Computed values

With DFT (r2SCAN), we obtain for La1 Sc1 Zn10 [Pmmm, No. 47] an interband contribution to ε2 at 0.5 eV of 62, an interband contribution to ε2 at 0.75 eV of 36, an interband contribution to ε2 at 1 eV of 28, an interband contribution to ε2 at 1.25 eV of 27, an interband contribution to ε2 at 1.5 eV of 28 and an interband contribution to ε2 at 2 eV of 26.